B2GP-PLYP-D3(BJ)//ωB97X-D3(BJ) gives dissociative electron attachment to gas-phase CoCl2(THF) yielding Cl and CoCl(THF)⁻ as a loosely bound ion–neutral complex (thf: tetrahydrofuran) (remark: not checked against measurements) a thermochemical threshold Eth(0 K) of 3.66 eV.
B2GP-PLYP-D3(BJ)//ωB97X-D3(BJ) gives the gas-phase dissociative ionization e⁻ + Zr(NMe2)(OH)2 → Zr(OH)2 + NMe2⁺ (rearranged) + 2 e⁻ (remark: not checked against measurements; a ground state's spin is unsure) a thermochemical threshold Eth(0 K) of 9.87 eV.
PBE0-D3(BJ)//ωB97X-D3(BJ) gives the gas-phase dissociative ionization e⁻ + PMe2(tBu) → PMe(tBu)⁺ + CH3 + 2 e⁻ (remark: not checked against measurements) a thermochemical threshold Eth(0 K) of 10.27 eV.
ωB97M-V//ωB97X-D3(BJ) predicts that the gas-phase dissociative ionization e⁻ + Ni(NMe2) → Ni + NMe2⁺ (rearranged) + 2 e⁻ (remark: not checked against measurements; the double hybrid and the other functionals disagree) has a thermochemical threshold Eth(0 K) of 8.00 eV.
r2SCAN-D4//ωB97X-D3(BJ) predicts that the gas-phase dissociative ionization e⁻ + LaEt3 → LaEt2 + C2H5⁺ + 2 e⁻ (remark: not checked against measurements) has a thermochemical threshold Eth(0 K) of 10.77 eV.
ωB97M-V//ωB97X-D3(BJ) predicts that the gas-phase dissociative ionization e⁻ + Pt(CO)3(PMe3) → Pt(CO)3⁺ + PMe3 + 2 e⁻ (remark: not checked against measurements; far from the other functionals) has a thermochemical threshold Eth(0 K) of 9.60 eV.
r2SCAN-D4//ωB97X-D3(BJ) predicts that the gas-phase ion-pair formation e⁻ + Zr(NCO)(NMe2)3 → Zr(NMe2)3⁺ + NCO⁻ + e⁻ (remark: not checked against measurements) has a thermochemical threshold Eth(0 K) of 7.10 eV.
CCSD(T)//ωB97X-D3(BJ) gives the gas-phase dissociative electron attachment e⁻ + GeCl2(NMe3) → GeCl2⁻ + NMe3 (remark: not checked against measurements) a thermochemical threshold Eth(0 K) of -0.21 eV.